Calculated properties

## CaZn5 in P6/mmm, r2SCAN structure
LAK + Boltzmann transport with a constant mean free path results
remark: not checked against measurements
three-axis average of the transverse orbital MR at a field-mean free path product of 100 T nm: 2.6 %
three-axis average of the transverse orbital MR at a field-mean free path product of 1000 T nm: 57 %
orbital LMR at B × MFP = 100 T nm (mean of three axes): 1.2 %
orbital LMR at B × MFP = 1000 T nm (mean of three axes): 18 %

## rhombohedral SrAg4Sb2 in R-3m, rhombohedral, r²SCAN geometry
r²SCAN + SOC + Boltzmann transport with a constant mean free path results
remark: not checked against measurements
three-axis average of the transverse orbital MR at a field-mean free path product of 100 T nm: 1.6 %
three-axis average of the transverse orbital MR at a field-mean free path product of 1000 T nm: 63 %
orbital LMR at B × MFP = 100 T nm (mean of three axes): 0.53 %
orbital LMR at B × MFP = 1000 T nm (mean of three axes): 17 %

## B20 rhodium silicide, r²SCAN geometry
LAK + Boltzmann transport with a constant mean free path results
remark: not checked against measurements
three-axis average of the transverse orbital MR at a field-mean free path product of 100 T nm: 1.6 %
three-axis average of the transverse orbital MR at a field-mean free path product of 1000 T nm: 64 %
orbital LMR at B × MFP = 100 T nm (mean of three axes): 0.33 %
orbital LMR at B × MFP = 1000 T nm (mean of three axes): 5.9 %

## hexagonal Pt2Sn3 in P63/mmc, hexagonal, r²SCAN geometry
r²SCAN + Boltzmann transport with a constant mean free path results
remark: not checked against measurements
three-axis average of the transverse orbital MR at a field-mean free path product of 100 T nm: 1.5 %
three-axis average of the transverse orbital MR at a field-mean free path product of 1000 T nm: 40 %
orbital LMR at B × MFP = 100 T nm (mean of three axes): 0.65 %
orbital LMR at B × MFP = 1000 T nm (mean of three axes): 9.6 %

## δ-Pd2Al3 in P-3m1, trigonal, r²SCAN geometry
LAK + Boltzmann transport with a constant mean free path results
remark: not checked against measurements
three-axis average of the transverse orbital MR at a field-mean free path product of 100 T nm: 0.87 %
three-axis average of the transverse orbital MR at a field-mean free path product of 1000 T nm: 25 %
orbital LMR at B × MFP = 100 T nm (mean of three axes): 0.36 %
orbital LMR at B × MFP = 1000 T nm (mean of three axes): 7.0 %

## orthorhombic BaPdAs2 in Cmcm, orthorhombic, r²SCAN meta-GGA geometry, axes labelled b, a, c from longest to shortest
LAK + Boltzmann transport with a constant mean free path results
remark: not checked against measurements
three-axis average of the transverse orbital MR at a field-mean free path product of 100 T nm: 2.7 %
three-axis average of the transverse orbital MR at a field-mean free path product of 1000 T nm: 58 %
orbital LMR at B × MFP = 100 T nm (mean of three axes): 1.4 %
orbital LMR at B × MFP = 1000 T nm (mean of three axes): 24 %

## Ni13Ga9 in C2/m, r2SCAN structure, axes b < c < a
r²SCAN + Boltzmann transport with a constant mean free path results
remark: not checked against measurements
three-axis average of the transverse orbital MR at a field-mean free path product of 100 T nm: 2.9 %
three-axis average of the transverse orbital MR at a field-mean free path product of 1000 T nm: 64 %
orbital LMR at B × MFP = 100 T nm (mean of three axes): 1.5 %
orbital LMR at B × MFP = 1000 T nm (mean of three axes): 25 %

## cubic Li2AgPb in F-43m, cubic, r²SCAN geometry
PBEsol + Boltzmann transport with a constant mean free path results
remark: not checked against measurements
three-axis average of the transverse orbital MR at a field-mean free path product of 100 T nm: 0.81 %
three-axis average of the transverse orbital MR at a field-mean free path product of 1000 T nm: 24 %
orbital LMR at B × MFP = 100 T nm (mean of three axes): 0.92 %
orbital LMR at B × MFP = 1000 T nm (mean of three axes): 20 %

## hexagonal YPd2Al in P63/mmc, hexagonal, r²SCAN geometry
r²SCAN + SOC + Boltzmann transport with a constant mean free path results
remark: not checked against measurements
three-axis average of the transverse orbital MR at a field-mean free path product of 100 T nm: 3.1 %
three-axis average of the transverse orbital MR at a field-mean free path product of 1000 T nm: 63 %
orbital LMR at B × MFP = 100 T nm (mean of three axes): 1.0 %
orbital LMR at B × MFP = 1000 T nm (mean of three axes): 14 %

## hexagonal TiPdGe in P-62m, hexagonal, r²SCAN geometry
r²SCAN + SOC + Boltzmann transport with a constant mean free path results
remark: not checked against measurements
three-axis average of the transverse orbital MR at a field-mean free path product of 100 T nm: 2.0 %
three-axis average of the transverse orbital MR at a field-mean free path product of 1000 T nm: 77 %
orbital LMR at B × MFP = 100 T nm (mean of three axes): 0.68 %
orbital LMR at B × MFP = 1000 T nm (mean of three axes): 12 %

## tetragonal SrAu3Ge in P4/nmm, tetragonal, r²SCAN geometry
LAK + Boltzmann transport with a constant mean free path results
remark: not checked against measurements
three-axis average of the transverse orbital MR at a field-mean free path product of 100 T nm: 2.2 %
three-axis average of the transverse orbital MR at a field-mean free path product of 1000 T nm: 53 %
orbital LMR at B × MFP = 100 T nm (mean of three axes): 1.1 %
orbital LMR at B × MFP = 1000 T nm (mean of three axes): 22 %

## NiAs-type lanthanum monoiodide, r²SCAN geometry
LAK + Boltzmann transport with a constant mean free path results
remark: not checked against measurements; the structure isn't fully relaxed; without dispersion, so weakly bound layers or chains may lie too far apart
three-axis average of the transverse orbital MR at a field-mean free path product of 100 T nm: 3.8 %
three-axis average of the transverse orbital MR at a field-mean free path product of 1000 T nm: 140 %
orbital LMR at B × MFP = 100 T nm (mean of three axes): 1.3 %
orbital LMR at B × MFP = 1000 T nm (mean of three axes): 20 %

## orthorhombic ScAlGe in Cmcm, orthorhombic, r2SCAN-relaxed structure, a < c < b
HSE06 + Boltzmann transport with a constant mean free path results
remark: not checked against measurements
three-axis average of the transverse orbital MR at a field-mean free path product of 100 T nm: 1.2 %
three-axis average of the transverse orbital MR at a field-mean free path product of 1000 T nm: 35 %
orbital LMR at B × MFP = 100 T nm (mean of three axes): 0.51 %
orbital LMR at B × MFP = 1000 T nm (mean of three axes): 15 %

## Pt5Ga3 in Cmmm, r2SCAN structure, axes c < a < b
LAK + Boltzmann transport with a constant mean free path results
remark: not checked against measurements; the lattice has imaginary phonons at 295 K in one or more functionals
three-axis average of the transverse orbital MR at a field-mean free path product of 100 T nm: 1.1 %
three-axis average of the transverse orbital MR at a field-mean free path product of 1000 T nm: 30 %
orbital LMR at B × MFP = 100 T nm (mean of three axes): 0.65 %
orbital LMR at B × MFP = 1000 T nm (mean of three axes): 20 %

## trigonal NiCuSb2 in P-3m1, trigonal, r²SCAN geometry
LAK + Boltzmann transport with a constant mean free path results
remark: not checked against measurements
three-axis average of the transverse orbital MR at a field-mean free path product of 100 T nm: 1.1 %
three-axis average of the transverse orbital MR at a field-mean free path product of 1000 T nm: 32 %
orbital LMR at B × MFP = 100 T nm (mean of three axes): 0.70 %
orbital LMR at B × MFP = 1000 T nm (mean of three axes): 20 %

## tetragonal CaRh2Ge2 in I4/mmm, tetragonal, r²SCAN geometry
r²SCAN + SOC + Boltzmann transport with a constant mean free path results
remark: not checked against measurements
three-axis average of the transverse orbital MR at a field-mean free path product of 100 T nm: 0.49 %
three-axis average of the transverse orbital MR at a field-mean free path product of 1000 T nm: 14 %
orbital LMR at B × MFP = 100 T nm (mean of three axes): 0.14 %
orbital LMR at B × MFP = 1000 T nm (mean of three axes): 6.3 %